Formula, Symmetry, Case, Theory, Remark, Result
ordered Hf0.5Zr0.5O2, "P-4m2, no. 115", "neutral Hf vacancy defect (VHf), under +2.4% of biaxial strain in the (001) plane, 48-atom cell", DFT-PBE, -, total magnetic moment per cell 4 Bohr magnetons; maximum spin magnetic moment on a single atom 0.677 Bohr magnetons
Ba2F3H, "R3m, no. 160", "Se substitutional on F (SeF) (site 3 of 3), 1 in 12", DFT-PBEsol, -, total magnetic moment per cell 1 Bohr magnetons; maximum spin magnetic moment on a single atom 0.312 Bohr magnetons
ordered In0.5Ga0.5AlO3, "Cm, no. 8", "Pb substitutional on In (PbIn), 1 in 4", DFT-PBEsol, -, total magnetic moment per cell 0.926 Bohr magnetons; maximum spin magnetic moment on a single atom 0.230 Bohr magnetons
willemite-II N4Si3, "I-43d, no. 220", "Al substitutional on Si (AlSi), 1 in 12", DFT (r2SCAN), -, total magnetic moment per cell 1 Bohr magnetons; maximum spin magnetic moment on a single atom 0.038 Bohr magnetons
stishovite (O2Si), -, "neutral Si vacancy defect (VSi), 24-atom cell", DFT-PBEsol, "doubtful: the moment doesn't fit the electron count, so bands are partly filled on this k-mesh", total magnetic moment per cell 3.4 Bohr magnetons; maximum spin magnetic moment on a single atom 0.438 Bohr magnetons
Ba4Br4Ge, "P-43m, no. 215", "S substitutional on Br (SBr) (site 2 of 2), 25% S", DFT-PBE, -, total magnetic moment per cell 1 Bohr magnetons; maximum spin magnetic moment on a single atom 0.278 Bohr magnetons
Ge3Si3N8, Pm, "O substituting for N (site 4 of 8), 12.5% O", PW91, -, total magnetic moment per cell 1 Bohr magnetons; maximum spin magnetic moment on a single atom 0.449 Bohr magnetons
ordered BiSbS1.5Te1.5, -, "Ge substitutional on Sb (GeSb) (site 1 of 2) in a sheet, 1 in 4", DFT-PBE, "doubtful: the moment doesn't fit the electron count, so bands are partly filled on this k-mesh", total magnetic moment per cell 0.778 Bohr magnetons; maximum spin magnetic moment on a single atom 0.122 Bohr magnetons
LaO8Ta2Y, "P2, no. 3", "neutral Y-on-Ta antisite (YTa) (site 2 of 2), 24-atom cell", vdW-DF-cx, -, total magnetic moment per cell 0.002 Bohr magnetons; maximum spin magnetic moment on a single atom 0.000 Bohr magnetons
BaPS3, "P2_1/c, no. 14", "Ge substitutional on P (GeP), 12.5% Ge", DFT-PBEsol, doubtful, total magnetic moment per cell 1 Bohr magnetons
Al2PSb, R3m, "neutral Al-on-Sb antisite, 28-atom cell", DFT-PBEsol, doubtful, total magnetic moment per cell 0.196 Bohr magnetons; maximum spin magnetic moment on a single atom 0.014 Bohr magnetons
O4SiZn2-II, -, "neutral Zn vacancy defect (VZn), 28-atom cell", DFT (r2SCAN), -, total magnetic moment per cell 2 Bohr magnetons; maximum spin magnetic moment on a single atom 0.204 Bohr magnetons
Al3NO3, "R-3m, no. 166", "neutral N self-interstitial (N(i)), 28-atom cell", DFT-PBEsol, -, total magnetic moment per cell 1 Bohr magnetons; maximum spin magnetic moment on a single atom 0.307 Bohr magnetons
MoSSe, -, "Cl substituting for Se in a sheet, 12.5% Cl", DFT (r2SCAN), -, total magnetic moment per cell 1 Bohr magnetons; maximum spin magnetic moment on a single atom 0.687 Bohr magnetons
NiO, "R-3m, no. 166", "P substitutional on O (PO), 1 in 14", DFT-PBE, doubtful, total magnetic moment per cell 0.004 Bohr magnetons; maximum spin magnetic moment on a single atom 1.398 Bohr magnetons
AlInO3, "R3c, no. 161", "neutral In vacancy defect (VIn), 40-atom cell", DFT-PBEsol, -, total magnetic moment per cell 3 Bohr magnetons; maximum spin magnetic moment on a single atom 0.378 Bohr magnetons
ordered W0.25Mo0.75Se1.5Te0.5, "P3m1, no. 156", "Bi substitutional on Te (BiTe) (site 1 of 2), 1 in 6", PBE+D3(BJ), doubtful, total magnetic moment per cell 0.297 Bohr magnetons; maximum spin magnetic moment on a single atom 0.046 Bohr magnetons
ordered Al2Hf0.5Ti0.5O5, "Amm2, no. 38", "N substitutional on O (NO) (next to 2 Al and 2 Hf), 10% N", DFT (r2SCAN), -, total magnetic moment per cell 0.984 Bohr magnetons
ILi4N, "R-3m, no. 166", "neutral Li vacancy defect (VLi) (6-fold site), 24-atom cell", DFT-PBE, doubtful, total magnetic moment per cell 1 Bohr magnetons
ordered KTa0.5Nb0.5O3, "Fm-3m, no. 225", "Mo substitutional on Ta (MoTa), 1 in 4", PBE+U, doubtful, total magnetic moment per cell 0.297 Bohr magnetons; maximum spin magnetic moment on a single atom 0.144 Bohr magnetons
NaCrSe2, R-3m, "Mg substituting for Na, 1 in 7", DFT (LDA), "doubtful: the moment doesn't fit the electron count, so bands are partly filled on this k-mesh", total magnetic moment per cell 21.51 Bohr magnetons; maximum spin magnetic moment on a single atom 2.800 Bohr magnetons
ordered LiGa0.5Al0.5Te2, "I-4, no. 82", "neutral Al vacancy defect (VAl), 32-atom cell", PBE+D3(BJ), doubtful, total magnetic moment per cell 0.918 Bohr magnetons
GaS, "P6_3mc, no. 186", "neutral Ga vacancy defect (VGa) (site 2 of 4), 48-atom cell", r²SCAN+D3(BJ), "doubtful: the moment doesn't fit the electron count, so bands are partly filled on this k-mesh", total magnetic moment per cell 0.625 Bohr magnetons; maximum spin magnetic moment on a single atom 0.036 Bohr magnetons
MoS2, -, "Re substituting for Mo in a sheet, 14.3% Re", DFT-PBE, "doubtful: the moment doesn't fit the electron count, so bands are partly filled on this k-mesh", total magnetic moment per cell 0.555 Bohr magnetons; maximum spin magnetic moment on a single atom 0.143 Bohr magnetons